- cubic ordered Mg0.25Cd0.75Te (P-43m, #215), Co replacing Mg: r2SCAN+rVV10 with HSE06 band edges unpaired electrons (charge 0) 3, unpaired electrons (charge -1) 2
- antiperovskite Sc3InC (Pm-3m), (111) surface, ending in half a plane of C over Sc3In: r2SCAN work function 4.31 eV